Simulation summary

amorphous SiO$_{2}$ film surface with an areal OH density of 4.1/nm², HfCl4 adsorbed on a full inhibitor layer of bis(dimethylamino)dimethylsilane (bound by SiMe2(NMe2)2 + H* → SiC4H12N* + C2H7N; 2.1 per nm²), less one molecule per cell,, 1.45 nm² periodic slab model
functional: optB88-vdW//r2SCAN+rVV10
remark: not checked against measurements; one patch of a glass that a learned potential made; the reference layer relaxed to a lower form; the slab has a lower form
molecular adsorption energy (negative if bound): -1.07 eV